At the ωB97X-D3(BJ) level, the prereaction complex for gas-phase formation of Rh(NH2)4F2 and HF from Rh(NH2)3F3 and NH3 by protonolysis (calculated as a doublet) (remark: spin-contaminated) shows a Rh-F distance (bond that the reaction breaks) of 1.96 Å, a Rh-F Mayer bond order (bond that the reaction breaks) of 0.63, a H-N distance (bond that the reaction breaks) of 1.02 Å, a H-N Mayer bond order (bond that the reaction breaks) of 0.98, a Rh-N distance (bond that the reaction forms) of 3.62 Å and a Rh-N Mayer bond order (bond that the reaction forms) of 0.00.
At the ωB97X-D3(BJ) level, the precursor complex in the gas-phase ligand metathesis of RhF6 with Ga(CH3)3 giving Rh(CH3)F5 and Ga(CH3)2F (total spin 3/2) shows a Rh-F distance (bond that the reaction breaks) of 1.96 Å, a Rh-F Mayer bond order (bond that the reaction breaks) of 0.50, a Ga-C distance (bond that the reaction breaks) of 1.94 Å, a Ga-C Mayer bond order (bond that the reaction breaks) of 1.14, a Rh-C distance (bond that the reaction forms) of 4.08 Å and a Rh-C Mayer bond order (bond that the reaction forms) of 0.00.